TiN(111), with a full layer of NH in the places of the next N, surface Ti atom (bonded to 3 N, and to O of the adsorbate; 0.7 Å above the adsorbate-free surface's top heavy atom) beside reacted H2O2 (split into O (on Ti) and H2O (with no bond to the surface)), coverage 1.08 per nm² by RPBE ΔSCF on r²SCAN+rVV10 geometries (remark: its lab check passed, but had no case like this; an idealized termination; its calibration, in a metal, may not carry over; other products may be lower) -> core-level Ti 2p3/2 binding energy (from the Fermi level, calibrated to one measured line) 455.23 eV
hydroxylated anatase TiO2 (001) facet with 4.7 singly coordinated OH groups per nm², surface Ti atom (bonded to 5 O, and to F of the adsorbate; 1.7 Å below the adsorbate-free surface's top heavy atom; Ti-O 1.75 to 2.14 Å, Ti-adsorbate F 2.03 Å) beside intact adsorbed MoF6, surface coverage 0.78 nm⁻² by PBEsol ΔSCF on r²SCAN+rVV10 geometries (remark: its lab check passed, but had no case like this; the real surface's full reconstruction is left out; its calibration, in a metal, may not carry over; at best metastable, as a reacted form is lower; less sure for a transition metal in a compound) -> core-level Ti 2p3/2 binding energy (from the vacuum level of the adsorbate-free surface, calibrated to one measured line) 463.07 eV
bare TiSi2 (001) substrate (C54 phase), surface Ti atom (bonded to H and 8 Si, and to C of the adsorbate; level with the adsorbate-free surface's top heavy atom) beside intact adsorbed Ta(NtBu)(NEt2)3, surface coverage 0.64 nm⁻² by r²SCAN ΔSCF on r²SCAN+rVV10 geometries (remark: its lab check passed, but had no case like this; the thin slab distorts; the surface is metastable, as it has a lower form; partly dissociated, with a bond stretched by over 18%; its calibration, in a metal, may not carry over; at best metastable, as a reacted form is lower; a bond of the surface opens) -> core-level Ti 2p3/2 binding energy (from the Fermi level, calibrated to one measured line) 453.74 eV
(111) facet of MgO, hydroxylated to 13.1 bridging OH per nm², Ti atom (in Cl3Ti; bonded to 3 Cl, and to 3 O of the surface) of the adsorbed product of the step O-H* + TiCl4 → O-TiCl3* + HCl, surface coverage 1.09 nm⁻² by HSE06 ΔSCF on r²SCAN+rVV10 geometries (remark: its lab check passed, but had no case like this; its calibration, in a metal, may not carry over; the product may have lower forms; less sure, as electrons probably drifted into a level that the hole pulls down; less sure for a transition metal in a compound) -> core-level Ti 2p3/2 binding energy (from the vacuum level of the adsorbate-free surface, calibrated to one measured line) 460.54 eV